First-principles data

Q: What does RPBE + transition-state theory with r2SCAN vibrations give for AuAl2 (Fm-3m) (0.2 at.% excess Al) (remark: the same calculation in r2SCAN missed its lab check on diffusion in compounds; a lower path may exist)?
A: The diffusion activation energy Q of Au for net transport, not tracer diffusion, at 300 °C is 2.17 eV, the base-10 logarithm of the net-transport diffusion coefficient of gold, as distinct from its tracer value, in cm²/s at 100 °C is -31.5, the base-10 logarithm of the net-transport diffusion coefficient of gold, as distinct from its tracer value, in cm²/s at 300 °C is -21.3 and the base-10 logarithm of the net-transport diffusion coefficient of gold, as distinct from its tracer value, in cm²/s at 400 °C is -18.5.